DFT results

crystal & case & method & remark & result \\
\hline
a 5-atom Re cluster on θ-TaN(0001), with a full layer of NH in the places of the next N & lowest form found, unreacted with the surface & DFT (PBEsol) & the same calculation in r2SCAN+rVV10 missed its lab check; rests on an intact structure that is metastable against reacting with the surface; an idealized termination & binding energy per atom relative to isolated adatoms (positive = bound) 1.35 eV; energy required to detach a single atom from the cluster onto the bare surface as an isolated adatom 1.83 eV; energy per metal atom referenced to the bulk phase of the metal 3.36 eV; E$_{bind}$ per atom, free-atom reference (positive = stable) 5.43 eV; E$_{frag}$ (3 + 2 atoms, fragments adsorbed) 1.40 eV \\
Zn_4 on Si(100)-(2×1) fully terminated by H at one H per dimer atom & minimum-energy configuration found, non-reacted with the surface & HSE06+D3(BJ)//r²SCAN+rVV10 & the same calculation in r2SCAN+rVV10 missed its lab check & binding energy per atom relative to isolated adatoms (positive = bound) 0.02 eV; E$_{bind}$ per atom, free-atom reference (positive = stable) 0.46 eV; E$_{frag}$ (2 + 2 atoms, fragments adsorbed) 0.21 eV \\